isolated Sb adatom on W(110) by r²SCAN+rVV10 → distance to the nearest W atom (at the easiest hop's saddle) 2.68 Å, height above the clean surface's outermost atom (at the easiest hop's saddle) 2.27 Å, Bader charge (at the easiest hop's saddle) -0.25 e, magnitude of its Hirshfeld spin moment (at the easiest hop's saddle) 0.00 μB